DFT results

Q: What does rev-vdW-DF2//r²SCAN+rVV10 give for the reaction O-Hf(C5H5)(NMe2)2* + H2O + H2O → O-Hf(C5H5)(NMe2)(OH)* + HNMe2 + H2O (co-reactant's ligand exchange; following O-H* + HfCp(NMe2)3 → O-Hf(C5H5)(NMe2)2* + HNMe2; the grafted Hf is bonded to one O of the surface) on silanol-terminated SiO2(101) in the α-cristobalite structure, α_OH = 4.9 OH/nm² (single silanols only) (1.63 nm² surface cell) (remark: not checked against measurements)?
A: The co-adsorption energy of both molecules before reaction, negative if bound is -0.51 eV, the ΔE_rxn from the separated reactants to the separated products is -0.52 eV, the reaction energy at the most stable site found, from separated reactants to separated products is -0.58 eV, the energy of the adsorbed products relative to the separated reactants, before desorption is -1.27 eV and the energy change on desorption of both gaseous reaction products is 0.76 eV.